Calculated properties

ZrAu₂ (I4/mmm, tetragonal) by r²SCAN+SOC -> DOS within ~0.2 eV of E_F 0.542 states/eV per atom
CaVNiAs2 (I-4m2) by DFT-PBEsol (remark: without LO-TO splitting) -> highest optical phonon frequency at Γ 329 cm⁻¹
Ta₂SiC (Immm, orthorhombic) by DFT-PBEsol -> lowest Γ-point phonon frequency excluding acoustic modes (imaginary reported as negative) 122.1 cm⁻¹
Sr₃YAl₈ (P3m1, trigonal), on the lattice of Ca3YAl8 by OFR2 -> calculated band-gap energy 0.00 eV
Ta₂W₂Ag (I4/mmm, tetragonal), on the lattice of Ta2W2Ru by LAK -> DOS within ~0.2 eV of E_F 0.705 states/eV per atom
CaScSe₂ (P4/mmm, tetragonal) by MACE-MPA-0 (machine-learned potential) (remark: without LO-TO splitting) -> highest optical phonon frequency at Γ 223 cm⁻¹
CsCuClBr (Cmcm, orthorhombic) by r²SCAN+D4 -> hole effective mass (harmonic mean over directions) 3.117 m_e
Ba₂CuO₂F (R3̄m, rhombohedral), +2% biaxial strain in the (0001) plane, other dimensions held by RS-DDH -> calculated min. direct gap 4.843 eV
HfV₂WO₁₀ (P4, tetragonal) by PET-OMat-S (machine-learned potential) (remark: without LO-TO splitting) -> highest optical phonon frequency at Γ 953 cm⁻¹
ordered Mo₀.₂₅W₀.₇₅N (Amm2, orthorhombic) by DFT-HSE06 (remark: doubtful: it includes the strain energy of another functional's geometry) -> formation energy -0.09 eV per atom
NiAgIn₄ (P4/mmm, tetragonal) by DFT-r2SCAN (remark: without LO-TO splitting) -> highest optical phonon frequency at Γ 187 cm⁻¹
Mg3HfZrTiN6 (C2) by r²SCAN+D3(BJ)-ATM (remark: doubtful: it includes the strain energy of another functional's geometry) -> mixing energy relative to Mg₃HfTi₂N₆ and Mg₃HfZr₂N₆ in the C2/m structure 11.31 meV/atom